DFT results

AlH3Cl adsorbed on W(110)
functional: rev-vdW-DF2
d(Al_ads–W_surf), shortest: 2.71 Å
d(H_ads–W_surf), shortest: 1.81 Å
length of the Al–Cl bond in the adsorbed state: 2.11 Å
largest Al-H bond length inside the adsorbate: 1.84 Å